Computed values

We ran TASK on zinc-blende beryllium telluride (+1% strain along the [111] axis, no transverse cell relaxation) and found that its hole effective mass (harmonic mean over directions) is 0.287 m_e.
When Mo<sub>2</sub>CSi (P-6m2, no. 187) is calculated with r2SCAN (remark: without LO-TO splitting), the highest-frequency Γ mode without LO–TO splitting is 595 cm^-1.